Simulation summary

Measurements on Ag (Fm-3m) find a shear modulus of 28 GPa (approximate), a Young's modulus of 83 GPa (fcc), a C11 of 124 GPa (fcc, 298 K), a C12 of 93.67 GPa (single crystal, 293 K, adiabatic) and a C44 of 46.1 GPa (fcc, 298 K). DFT (r2SCAN) gives cubic Ag (silver) [Fm-3m] a mean Fermi velocity of 14.66 10⁵ m/s, a shear modulus (Hill average) of 30.41 GPa, a Young's modulus (Hill average) of 83.18 GPa, an elastic constant C11 of 126.4 GPa, an elastic constant C12 of 94.03 GPa and an elastic constant C44 of 46.33 GPa.

DFT (PBE) predicts that hexagonal CoRh [P-6m2] has a mean Fermi velocity of 3.521 10⁵ m/s, a spin polarisation near the Fermi level of -19.59 % and a largest spin moment on one atom of 1.916 μB.

PBEsol+D3(BJ)-ATM gives cubic AlMg2Tl [F-43m] (remark: doubtful) a mean Fermi velocity of 8.982 10⁵ m/s.

vdW-DF-cx predicts that rhombohedral Al3Ir [R-3m] (-2.4% uniaxial strain along [1-100], other dimensions held) (remark: doubtful) has a mean Fermi velocity of 6.448 10⁵ m/s.

As measured, CoFe (CuZn type, Pm-3m) has an ordered moment of 3 μB (for Fe, ordered state). DFT (PBEsol) gives rhombohedral CoFe [R-3m] a mean Fermi velocity of 2.712 10⁵ m/s and a largest spin moment on one atom of 2.358 μB.

MS2 gives cubic Ca2GeLi [F-43m] (remark: doubtful) a mean Fermi velocity of 4.555 10⁵ m/s.

DFT-LDA gives AgSb3 [Pm-3m] (remark: doubtful) a mean Fermi velocity of 6.963 10⁵ m/s.

DFT-LDA predicts that moncheite (platinum ditelluride) (remark: doubtful) has a mean Fermi velocity of 5.599 10⁵ m/s.

LAK predicts that tetragonal Bi2CaSn [P4/mmm] (remark: doubtful) has a mean Fermi velocity of 8.735 10⁵ m/s.

DFT (r2SCAN) predicts that L12 TiPd3 [Pm-3m] (on the lattice of TiZn3) has a mean Fermi velocity of 2.694 10⁵ m/s.

PW91 gives Mo2CoAl [F-43m] a mean Fermi velocity of 2.049 10⁵ m/s.

DFT (PBEsol) predicts that hexagonal AsPt2Sb [P-6m2] (-2% biaxial strain in the (0001) plane) (remark: doubtful) has a mean Fermi velocity of 6.231 10⁵ m/s.

DFT (r2SCAN) predicts that hexagonal CGePb2 [P-6m2] (remark: doubtful) has a mean Fermi velocity of 4.674 10⁵ m/s.

PW91 gives tetragonal Al2TaTi [P4/mmm] (remark: doubtful) a mean Fermi velocity of 3.956 10⁵ m/s.

DFT-LDA gives orthorhombic HfSi2Ti [Cmmm] (at 20 GPa) (remark: doubtful) a mean Fermi velocity of 4.783 10⁵ m/s.

DFT (PBEsol) gives FeSi [Pm-3m] a mean Fermi velocity of 2.042 10⁵ m/s and an energy relative to the P213 structure of 7.96 meV/atom.

DFT (PBEsol) predicts that TiS2 [P-3m1] (+1.5% biaxial strain in the (0001) plane) has a mean Fermi velocity of 3.114 10⁵ m/s.

DFT-LDA predicts that hexagonal HfN (hafnium nitride) [P63/mmc] (remark: doubtful) has a mean Fermi velocity of 5.065 10⁵ m/s.

DFT (PBEsol) predicts that rhombohedral AgAl [R-3m] (remark: doubtful) has a mean Fermi velocity of 9.200 10⁵ m/s.

DFT (PBE) predicts that tetragonal Al2NiTi [I4/mmm] (+4.5% uniaxial strain along [001]) has a mean Fermi velocity of 2.350 10⁵ m/s, a spin polarisation near the Fermi level of 12.83 % and a largest spin moment on one atom of 0.759 μB.

DFT-LDA predicts that trigonal AlAsGaN [P3m1] (-1.6% biaxial strain in the (0001) plane) (remark: doubtful) has a mean Fermi velocity of 4.318 10⁵ m/s.

DFT (PBEsol) gives hexagonal TaN (tantalum nitride) [P63/mmc] (on the lattice of ZrN) (remark: doubtful) a mean Fermi velocity of 5.165 10⁵ m/s.

revTPSS predicts that orthorhombic CuHf2Ni [Amm2] (+1.6% biaxial strain in the (010) plane) has a mean Fermi velocity of 2.136 10⁵ m/s.

DFT (PBE) predicts that tetragonal CNZr2 [P4/mmm] (on the lattice of Nb2CN) (remark: doubtful) has a mean Fermi velocity of 8.439 10⁵ m/s.

AM05 predicts that tetragonal Al3Sn [I4/mmm] (remark: doubtful) has a mean Fermi velocity of 10.97 10⁵ m/s.

DFT-LDA gives cubic IrMoSi [F-43m] (on the lattice of MoCoSi) (remark: doubtful) a mean Fermi velocity of 4.647 10⁵ m/s.

DFT (PBEsol) predicts that TiNbRu2 [Fm-3m] has a mean Fermi velocity of 3.410 10⁵ m/s, a Drude plasma energy (mean over directions) of 4.743 eV and a resistivity times mean free path, ρλ (mean over directions) of 9.258 10⁻¹⁶ Ω m².

DFT-LDA predicts that hexagonal Pb2Tl [P6/mmm] (remark: doubtful) has a mean Fermi velocity of 9.452 10⁵ m/s.

DFT (PBEsol) gives tetragonal AuPtTi2 [P4/mmm] (remark: doubtful) a mean Fermi velocity of 3.234 10⁵ m/s.

r2SCAN+D3(BJ) gives simple cubic antimony a mean Fermi velocity of 16.74 10⁵ m/s.

DFT (PBE) gives Ag2InSn [P-6m2] (remark: doubtful) a mean Fermi velocity of 9.371 10⁵ m/s.

DFT (PBE) gives cubic In3La [Pm-3m] (remark: doubtful) a mean Fermi velocity of 6.123 10⁵ m/s.